With r2SCAN meta-GGA, we obtain for interstitial Ar at the perfect 60° dislocation in Si (space group Fd-3m) (Burgers vector 1/2⟨110⟩, line along ⟨110⟩, glide plane (111), core structure: glide set, with a 5/7 ring and its core atoms paired along the line, one defect per 15.4 Å of line) (remark: this method missed its lab check) a segregation energy to the dislocation with E_F at VBM + 0.21 eV, sign chosen so that positive means attraction of 4.91 eV and a segregation energy to the dislocation with E_F at VBM + 0.34 eV, sign chosen so that positive means attraction of 4.91 eV. Calculations on V on Si's site at the Si core of the 90° Shockley partial in SiC (space group F-43m) (Burgers vector 1/6⟨112⟩, line along ⟨110⟩, glide plane (111), core structure: glide set, with the double-period reconstruction, one defect per 12.3 Å of line) with r2SCAN meta-GGA (remark: this method missed its lab check in Si) yield a defect–dislocation interaction energy at E_F = E_g/2 above the VBM, attraction counted as positive, charge 0 at the core and +1 in bulk of 0.64 eV, a defect–dislocation binding energy for q = +1, positive for attraction of 0.60 eV and a defect–dislocation binding energy for q = 0, positive for attraction of 0.85 eV. With HSE06 on r²SCAN geometries, we obtain for Ge substituting for As at the As-core 60° perfect dislocation in gallium monoarsenide (space group F-43m, No. 216) (Burgers vector 1/2⟨110⟩, line along ⟨110⟩, glide plane (111), core structure: glide set, with a 5/7 ring and a single period, one defect per 16.0 Å of line) (remark: the same calculation in r2SCAN missed its lab check in Si; includes the potential of a charged line, which depends on the cell) a segregation energy to the dislocation with E_F at VBM + 0.17 eV, sign chosen so that positive means attraction of 1.78 eV and a segregation energy to the dislocation with E_F at VBM + 1.08 eV, sign chosen so that positive means attraction of 0.25 eV. With dielectric-dependent r²SCAN hybrid on r²SCAN geometries, we obtain for H interstitial at a perfect basal screw dislocation in gallium mononitride (space group P6_3mc, No. 186) (Burgers vector 1/3⟨11-20⟩, line along ⟨11-20⟩, core structure: shuffle set, in the middle of a six-membered ring, one defect per 12.7 Å of line) (remark: the same calculation in r2SCAN missed its lab check in Si) a defect–dislocation binding energy for q = +1, positive for attraction of 1.69 eV. Calculations on Sn_In at the P core of the 30° Shockley partial dislocation in indium monophosphide (space group F-43m, No. 216) (Burgers vector 1/6⟨112⟩, line along ⟨110⟩, glide plane (111), core structure: glide set, with its core atoms paired along the line, one defect per 16.7 Å of line) with HSE06 on r²SCAN geometries (remark: the same calculation in r2SCAN missed its lab check in Si; only the best place tried, as it's hardly bound or is repelled; includes the potential of a charged line, which depends on the cell) yield a defect–dislocation binding energy for q = +1, positive for attraction of 0.02 eV.